[r2SCAN ΔSCF] monoclinic O₂Zr, yttrium on the zirconium site neighboring the fluorine interstitial (Y_{Zr}–Fᵢ), charge -2, atom: Y with 7 O at 2.21 to 2.43 Å and 1 F at 2.43 Å, part of the defect (remark: such values missed their lab check, which had only other elements): core-level Y 3d binding-energy shift (relative to Y on Zr's site at charge -1) = 0.17 eV, initial-state part of the Y 3d shift (relative to Y on Zr's site at charge -1) = 0.20 eV, final-state (screening) part of the Y 3d shift (relative to Y on Zr's site at charge -1) = -0.03 eV
[HSE06 ΔSCF on r2SCAN geometries] ordered Hf₀.₅Zr₀.₅O₂ in Pc, titanium on the hafnium site neighboring yttrium on the hafnium site (Ti_{Hf}–Y_{Hf}), polar orthorhombic phase, Hf and Zr in alternate (001) planes, charge -1, atom: Y with 7 O at 2.15 to 2.36 Å, part of the defect (remark: such values missed their lab check, which had only other elements): core-level Y 3d binding-energy shift (relative to Y on Hf's site at charge -1) = 0.13 eV